First-principles data

[scalar-relativistic r2SCAN] V + Rb system (two neutral atoms in free space), lowest electronic state found, relative to the separate atoms (remark: not checked against measurements; r2SCAN's free V atom has a configuration that isn't the lowest in CCSD(T)): interaction energy ΔE_int at 1.5 Å = 16.60 eV, interaction energy ΔE_int at 1.6 Å = 11.11 eV, interaction energy ΔE_int at 1.8 Å = 4.977 eV, interaction energy ΔE_int at 2 Å = 2.270 eV, interaction energy ΔE_int at 2.2 Å = 0.947 eV, interaction energy ΔE_int at 2.4 Å = 0.352 eV
[LAK + Boltzmann transport with a constant mean free path] SnIrZr (P6̄2c), r2SCAN structure (remark: the same calculation in r2SCAN missed its lab check; so anisotropic that a polycrystal's value can lie far from the mean): ordinary Hall effect (OHE) coefficient in a weak a-axis magnetic field at 295 K (negative for electrons) = -9.94 ×10⁻¹⁰ m³/C, ordinary Hall resistivity per unit field ρH/B at 295 K for weak B along c (negative for electron-like conduction) = -22.4 ×10⁻¹⁰ m³/C, ordinary Hall effect (OHE) coefficient averaged over orientations at 295 K (weak field, negative for electrons) = -14.1 ×10⁻¹⁰ m³/C
[a collision-limit estimate on ωB97M(2)//PBE0-D3(BJ)] gas-phase reaction HfF4(PMe3) → HfF4 + PMe3 (remark: not checked against measurements): upper bound on log10(k∞/s⁻¹) at 200 °C = 7.8, upper bound on log10(k∞/s⁻¹) at 300 °C = 9.5, upper bound on log10(k∞/s⁻¹) at 400 °C = 10.7
[PBE0-D3(BJ)//ωB97X-D3(BJ)] the gas-phase dissociative electron attachment e⁻ + AlH3(py) → AlH3⁻ + pyridine, py: pyridine (remark: not checked against measurements): thermochemical onset at 0 K = 0.79 eV
[optB88-vdW//rev-vdW-DF2] reaction MoH2Cp2(g) + 2 SiCl4(g) + 4 H2(g) → MoSi2(s) + 2 CpH(g) + 8 HCl(g) (remark: this method missed its lab check, putting depositions too far uphill): reaction energy (electronic) = 5.31 eV, Gibbs free energy change at 200 °C for gaseous reactants and products each at 1 bar = 2.97 eV, Gibbs free energy change at 300 °C for gaseous reactants and products each at 1 bar = 2.47 eV, Gibbs free energy change at 400 °C for gaseous reactants and products each at 1 bar = 1.97 eV
[ωB97M-V/SMD//B3LYP-D4] fifth transition state in the aqueous cleavage of the Si-N bond of SiF3-N(SiH3)2 (a cluster model of silicon nitride) by HCl, 3 further explicit waters, etchant at 1 mol/L, its parts already together, associative path; at this point: Si-N breaks: bond order (Wiberg) of the Si–N linkage to the departing fragment = 0.12, IAO partial charge of the central Si = 1.86 e, IAO atomic charge on the departing N atom = -1.15 e
[r2SCAN on r2SCAN+rVV10 geometries] non-crystalline Si₃N₄, reaction Si-N + H2S → Si-SH + H-N of one molecule with one Si-N bond, at one 1.65 Å bond picked as typical, with the attacked Si bonded to 4 N, and the leaving N to 2 Si at an angle of 129° to the bond (remark: not checked against measurements; a learned potential made the glass): pre-reaction complex (PRC) formation energy from the free gas molecule and the empty glass host = 4.44 eV
[r2SCAN + transition-state theory with a kT/h prefactor] a Ga dangling bond (backed by three N) near the interface of SiO2 on the polar faces of GaN, 0.7 Å into the GaN from interface 1, the Ga face, (0001), of GaN against SiO2, total charge 0, reaction: Ga-H → bare Ga + H on a nearby anion (remark: one path at one site in one model; not checked against measurements): common logarithm of the forward rate coefficient in s⁻¹, with zero-point correction, at 125 °C = -7.5, common logarithm of the forward rate coefficient in s⁻¹, with zero-point correction, at 400 °C = 1.0